formula, symmetry, theory, energy separation ΔE to the next valence band [eV]
NH4PH2S2, No. 67, r²SCAN+rVV10, 0.07
CsPtCuH6, No. 149, r2SCAN meta-GGA, 0.00
BaVO2(SeO3)F, No. 61, r2SCAN meta-GGA, 0.00
Zn3(HPO4)(SeO3)2·H2O, No. 2, r2SCAN meta-GGA, 0.09
Cs2NaYAt6, Fm-3m, r²SCAN+rVV10, 0.00
C12H12N2OS, No. 4, r²SCAN+rVV10, 0.00
rock-salt LiCl, No. 225, r2SCAN meta-GGA, 0.00
Na3CuSe2, No. 167, r²SCAN+rVV10, 0.01
PmSm4N5, I4, r2SCAN meta-GGA, 0.00
TlAcCl, No. 166, r²SCAN+rVV10, 0.11
FrY(SeO4)2, No. 147, r2SCAN meta-GGA, 0.00
Na2PdIn2O6, No. 12, r2SCAN meta-GGA, 0.00
BiF3, P63/mmc, r2SCAN meta-GGA, 0.00
Cs3SmF6, No. 12, r2SCAN meta-GGA, 0.00
ErAlTeO6, No. 163, r2SCAN meta-GGA, 0.00
Cs2Na2B10O17, No. 15, r2SCAN meta-GGA, 0.03
C6H12N2O7P2, P-1, r²SCAN+rVV10, 0.08
Ra2SrTeO6, No. 225, r2SCAN meta-GGA, 0.00
Cs2BeBr4, Pnma, r²SCAN+rVV10, 0.00
TlSrI3, Cmcm, r²SCAN+rVV10, 0.00
CaIn2F8, No. 12, r2SCAN meta-GGA, 0.02
NdNbO4, C2/c, r2SCAN meta-GGA, 0.10
SrAu2O2, I41/amd, r2SCAN meta-GGA, 0.00
ZrTeO5, No. 15, r2SCAN meta-GGA, 0.21
K2PtH6, No. 225, r2SCAN meta-GGA, 0.00
Rb2CaCl3F, Immm, r²SCAN+rVV10, 0.02
KPb2LaCl8, No. 47, r²SCAN+rVV10, 0.20
MoTe2O7, P21/c, r2SCAN meta-GGA, 0.00
BaScO2F, No. 123, r2SCAN meta-GGA, 1.20
Ac2Be2SiO7, No. 113, r2SCAN meta-GGA, 0.27
Ir4Ge5, No. 116, r2SCAN meta-GGA, 0.76
Tl2HgSnCl4, No. 12, r²SCAN+rVV10, 0.87